Formula	Symmetry	Case	Theory	Result
orthorhombic Mn$_{2}$Rh$_{3}$Ge(0 1 0) surface	Cmmm, #65	12.8-Å-thick slab	GGA-PBEsol	density of states within about 0.2 eV of the Fermi energy 0.613 states/eV per atom; DOS spin polarization near E$_{F}$ 43.45 %; maximum spin magnetic moment on a single atom 3.937 μB
RuWO5	Amm2	N substituting for O (next to 1 Ru and 2 W), under -0.75% of biaxial strain in the (100) plane (on the ordered crystal's own axes), 20% N	MS2	density of states within about 0.4 eV of the Fermi energy 0.404 states/eV per atom
rhombohedral Ta$_{2}$NbWC$_{4}$(11-20) surface	R3m, #160	4.7-Å-thick slab	HSE06 hybrid DFT	computed E$_{gap}$ 0.00 eV
orthorhombic LaYCu$_{4}$Si$_{4}$	Cmmm, #65	-	r2SCAN meta-GGA	heat of formation -0.62 eV atom⁻¹
Cd2AlGaAs2S2	Pm	-	HSE06 hybrid DFT	computed E$_{gap}$ 1.72 eV
triclinic CoPt$_{2}$Ni$_{4}$	P-1, #2	-	HSE06 hybrid DFT	computed E$_{gap}$ 0.00 eV
hexagonal calcium zinc oxysulfide(11-20) surface	P6$_{3}$mc, #186	7.5-Å-thick slab	SevenNet-l3i5 (machine-learned potential)	E$_{surf}$ 0.70 J m⁻²
rhombohedral La$_{8}$GeSe$_{4}$S$_{3}$	R-3m, #166	Vac$_{La}^{0}$ center (next to 3 S and 3 Se), simulation box of 32 atoms	GGA-PBEsol	density of states within about 0.4 eV of the Fermi energy 0.472 states/eV per atom